crystal & space group & system & functional & result \\
\hline
Co$_3$Ge$_2$PtSi$_2$Zr$_2$ & Pm & (2+2) SL & MS0 & density of states within about 0.4 eV of the Fermi level 0.425 states/eV per atom \\
1T-chromium ditelluride & P$\bar{3}$m1 & - & LDA & density of states within about 0.4 eV of the Fermi level 0.550 states/eV per atom; spin polarisation near the Fermi level 50.53 %; largest spin moment on one atom 2.325 μB; magnetocrystalline anisotropy per volume (positive for an easy axis) -1.740 MJ/m³; orbital moment of the most magnetic element -0.004 μB \\
W-Rh compound WRh & Pmma & - & LDA & density of states within about 0.4 eV of the Fermi level 0.743 states/eV per atom \\
V-Cr compound V$_5$Cr & Cmmm & - & r²SCAN & density of states within about 0.4 eV of the Fermi level 1.321 states/eV per atom \\
Nb-Ni-Ru compound Nb$_2$NiRu & Pmmm & (3+3) SL & r²SCAN & density of states within about 0.4 eV of the Fermi level 0.980 states/eV per atom \\
manganese chromium boride MnCrB$_2$ & I$\bar{4}$m2 & (1+1) SL & HSE12 & density of states within about 0.4 eV of the Fermi level 0.185 states/eV per atom; spin polarisation near the Fermi level -20.33 %; largest spin moment on one atom 2.815 μB \\
BCRu$_2$ & P$\bar{6}$m2 & (2+2) SL & GGA-PBEsol & density of states within about 0.4 eV of the Fermi level 0.356 states/eV per atom \\
manganese oxide Mn$_6$O & P$\bar{3}$1m & - & GAM & density of states within about 0.4 eV of the Fermi level 1.228 states/eV per atom \\
cadmium mercury sulfide CdHgS$_2$ & R$\bar{3}$m & - & r²SCAN & density of states within about 0.4 eV of the Fermi level 0.314 states/eV per atom \\
PdSn & Pnma & - & HSEsol+SOC & density of states within about 0.4 eV of the Fermi level 0.221 states/eV per atom \\
Fe-Co-Ni-Ir compound Fe$_2$CoNi$_2$Ir$_7$ & Cmmm & (1+1) SL & HSEsol & density of states within about 0.4 eV of the Fermi level 0.568 states/eV per atom; spin polarisation near the Fermi level 10.94 %; largest spin moment on one atom 3.514 μB \\
InSnCu2 & P-3m1 & 2 + 2 superlattice & LDA & density of states within about 0.4 eV of the Fermi level 0.349 states/eV per atom \\
Ni2CuPb & Pmmn & - & r²SCAN & density of states within about 0.4 eV of the Fermi level 0.555 states/eV per atom \\
dizirconium silicide (Zr$_2$Si) & P4/nmm & - & GGA-PBEsol & density of states within about 0.4 eV of the Fermi level 0.687 states/eV per atom; shear modulus (Hill average) 66.90 GPa; Young's modulus (Hill average) 171.0 GPa; elastic constant C11 174.9 GPa; elastic constant C12 119.9 GPa; elastic constant C13 70.46 GPa \\
Zr-Ti-Ni-Pd compound ZrTiNi$_2$Pd$_2$ & Cmmm & (1+1) SL & GGA-PBEsol & density of states within about 0.4 eV of the Fermi level 0.769 states/eV per atom \\
Ag$_2$Al$_2$Cu$_2$MnZn & P4/mmm & (2+2) SL & GGA-PBEsol & density of states within about 0.4 eV of the Fermi level 0.376 states/eV per atom; spin polarisation near the Fermi level -23.46 %; largest spin moment on one atom 3.371 μB \\